DFT results

| formula | symmetry | system | functional | remark | formation energy [eV] |
|---|---|---|---|---|---|
| MnPdP | P4/nmm, #129 | neutral V_Mn, 24-site supercell, all Δμ = 0 relative to the elemental phases | MACE-MPA-0 (machine-learned potential) | - | 1.08 |
| ZrSi2C3 | Pmm2, #25 | neutral V_C (site 3 of 4), 48-site supercell, all Δμ = 0 relative to the elemental phases | PBEsol | - | -0.25 |
| SrPtO3 | Cmcm | neutral H interstitial, 30-atom cell, from the pure elements | r2SCAN | - | 0.71 |
| Ca6Au5Cu | C2/m, #12 | neutral Cu_Ca (next to 6 Au and 2 Cu), 36-site supercell, all Δμ = 0 relative to the elemental phases | r2SCAN+SOC | doubtful: it includes the strain energy of another functional's geometry | 1.36 |
| ordered Zr2.5Ti2.5Ge3 | Amm2, #38 | neutral Ge_Ti (8-fold site), 32-site supercell, all Δμ = 0 relative to the elemental phases | PET-OMat-S (machine-learned potential) | - | 1.88 |
| CuGaAl | P4/nmm | neutral Cu-on-Al antisite, 24-atom cell, from the pure elements | r2SCAN+SOC | doubtful | 0.86 |
| Ta3NbW2Ru2 | Pmm2, #25 | neutral W_Ta (site 1 of 3), 32-site supercell, all Δμ = 0 relative to the elemental phases | SevenNet-l3i5 (machine-learned potential) | - | 0.56 |
| HfZr2V2N5 | R-3m, #166 | neutral v_Hf, 40-site supercell, all Δμ = 0 relative to the elemental phases | PET-OMat-S (machine-learned potential) | - | 3.17 |
| MnPt2Cu5 | Pbam, #55 | neutral V_Pt, 32-site supercell, all Δμ = 0 relative to the elemental phases | PBEsol | - | 2.28 |
| Ge8SiC | Imm2, #44 | neutral V_C, 50-site supercell, all Δμ = 0 relative to the elemental phases | PBEsol | - | -1.65 |
| SrIrCuZn | R3m, #160 | neutral V_Sr, 32-site supercell, all Δμ = 0 relative to the elemental phases | r2SCAN | - | 3.22 |
| Zr2TiPdNi3As4 | P1, #1 | neutral H_i, 33-site supercell, all Δμ = 0 relative to the elemental phases | r2SCAN+rVV10 | - | 0.58 |
| TaMo3Se4Te4 | P1, #1 | neutral Te_Se (site 2 of 4), 24-site supercell, all Δμ = 0 relative to the elemental phases | HSE06 | doubtful: it includes the strain energy of another functional's geometry | 0.70 |
| La5Rh2Au | Fmmm, #69 | neutral V_Rh (site 1 of 2), 32-site supercell, all Δμ = 0 relative to the elemental phases | r2SCAN | - | 2.29 |
| CaPt2AlGe | P4/nmm, #129 | neutral V_Al, 30-site supercell, all Δμ = 0 relative to the elemental phases | N12 | doubtful: it includes the strain energy of another functional's geometry | 2.58 |
| Cs2SnHgBr6 | R-3 | neutral Br interstitial, 30-atom cell, from the pure elements | HSE06 | doubtful: it includes the strain energy of another functional's geometry | 0.38 |
| In4Ga3AlSe8 | P-42m, #111 | neutral V_Se (next to 1 Al and 1 Ga), 32-site supercell, all Δμ = 0 relative to the elemental phases | HSE06 | doubtful: it includes the strain energy of another functional's geometry | 2.51 |
| NiAu2In | P4/mmm, #123 | neutral In_Ni, 32-site supercell, all Δμ = 0 relative to the elemental phases | PBEsol | - | 0.60 |
| ordered Ta0.125Nb0.875 | I4/mmm, #139 | neutral V_Nb (site 3 of 3), 32-site supercell, μ_Ta at the Ta-rich limit | HSE06 | doubtful: it includes the strain energy of another functional's geometry | 3.19 |
| Ca2Pd4InSb3 | P-4m2, #115 | neutral V_Sb (4-fold site), 30-site supercell, all Δμ = 0 relative to the elemental phases | rev-vdW-DF2 | doubtful: it includes the strain energy of another functional's geometry | 1.63 |
| Ti5O | C2/c | neutral O vacancy, 36-atom cell, Ti-rich | SG4 | doubtful: it includes the strain energy of another functional's geometry | 0.17 |
| Nb2W2MoC5 | P3m1, #156 | neutral W_Mo, 40-site supercell, all Δμ = 0 relative to the elemental phases | PBEsol | - | -0.02 |
| ZrRh6Ge4 | P-6m2, #187 | neutral V_Ge (9-fold site), 33-site supercell, all Δμ = 0 relative to the elemental phases | MACE-MPA-0 (machine-learned potential) | - | 3.08 |
| Hf3Rh2NiInAl2 | Cm, #8 | neutral V_Rh, 27-site supercell, all Δμ = 0 relative to the elemental phases | r2SCAN+SOC | doubtful: it includes the strain energy of another functional's geometry | 3.20 |
| CaMg6VO8 | P4/mmm | neutral V-on-Mg antisite (site 2 of 3), 32-atom cell, from the pure elements | HSE06 | doubtful: it includes the strain energy of another functional's geometry | 0.65 |
| LaOH | R-3m, #166 | neutral Li_i, 24-site supercell, all Δμ = 0 relative to the elemental phases | AM05 | doubtful: it includes the strain energy of another functional's geometry | 0.72 |
| Na2MgZrSe4 | P2/m, #10 | neutral V_Se (next to 2 Mg, 3 Na and 1 Zr), 32-site supercell, all Δμ = 0 relative to the elemental phases | BEEF-vdW | doubtful: it includes the strain energy of another functional's geometry | 2.97 |
| ZrPtSe4 | C2/m, #12 | neutral Li_i, 36-site supercell, all Δμ = 0 relative to the elemental phases | HSE06+D3(BJ) | doubtful: it includes the strain energy of another functional's geometry | -1.50 |
| V2PdAgS4 | P-3m1, #164 | neutral vanadium antisite on the silver site, 32-site supercell, all Δμ = 0 relative to the elemental phases | r2SCAN | doubtful | 0.80 |
| Ta2TiC3 | P-3m1, #164 | neutral V_Ta (site 2 of 2), 48-site supercell, all Δμ = 0 relative to the elemental phases | PET-OMat-S (machine-learned potential) | - | 4.94 |
| VW4CN4 | P3m1 | neutral W vacancy (site 4 of 4), 40-atom cell, from the pure elements | PET-MAD-S 1.6 (machine-learned potential) | - | -1.47 |
| CaIr2SiGe | P4/nmm, #129 | neutral V_Ca, 30-site supercell, all Δμ = 0 relative to the elemental phases | HSE06 | doubtful: it includes the strain energy of another functional's geometry | 3.46 |